{"formula": "a free-standing (001) film of 6 cation layers cut from polar orthorhombic (Pca21) Hf0.5Zr0.5O2", "case": "polar axis c, Hf and Zr in alternate planes, 1×2 cell, with 2 × (OH⁻ added on the positive face and H⁺ added on the negative face), doped with 1 La for Hf and 1 F for O per 53 Å² cell, dopants in the outermost cation layer at the polarization's negative face", "xc": "r2SCAN+rVV10", "remark": "not checked against measurements", "effective coordination number averaged over La sites": 4.8, "average La bond length [Å]": 2.372, "mean net atomic charge of La from Bader analysis [e]": 2.20, "mean cation-only coordination number of F": 2, "average F bond length [Å]": 2.450, "mean net atomic charge of F from Bader analysis [e]": -0.79}
{"formula": "freestanding (110)-oriented rutile TiO2 (P42/mnm) film 6 cation layers thick", "case": "2×1 surface cell, unpassivated surfaces, 1 La_Ti and 1 F_O co-doping per 38 Å² supercell, dopants in the first (outermost) cation layer", "xc": "r2SCAN+rVV10", "remark": "not checked against measurements", "effective coordination number averaged over La sites": 4.3, "average La bond length [Å]": 2.288, "mean net atomic charge of La from Bader analysis [e]": 2.13, "mean cation-only coordination number of F": 2, "average F bond length [Å]": 2.030, "mean net atomic charge of F from Bader analysis [e]": -0.75}